DFT results

rev-vdW-DF2 run on substitutional In atom in the top layer of Ru(10-11) finished: h_In above the clean-surface top atomic plane = 0.56 angstrom, distance of In from the ideal lattice position = 0.58 angstrom, shortest In–Ru distance = 2.75 angstrom, net Bader charge of In = 0.36 e, maximum host-atom displacement Δr_max = 0.10 angstrom
rev-vdW-DF2 run on In in place of one Si atom 4.5 Å below the Mo/Si-terminated tetragonal MoSi2(110) surface finished: h_In above the clean-surface top atomic plane = -4.51 angstrom, distance of In from the ideal lattice position = 0.07 angstrom, shortest In–Si distance = 2.66 angstrom, shortest In–Mo distance = 2.68 angstrom, net Bader charge of In = 0.22 e, maximum host-atom displacement Δr_max = 0.16 angstrom